- amorphous ternary oxide containing indium and zinc in a mole ratio of 5 to 1, O atom (bonded to 4 In; 3.07 Å from the defect) at interstitial H (charge -1; as H on metal; nearest metals In at 1.9 Å, In at 2.0 Å, Zn at 2.7 Å, In at 3.2 Å and In at 3.4 Å): r2SCAN (remark: such values missed their lab check; a learned potential made the glass; usually not the lowest form at this charge; the sign means little, as η is near 1) quadrupole coupling C_Q of ¹⁷O -1.97 MHz, field-gradient asymmetry η 0.98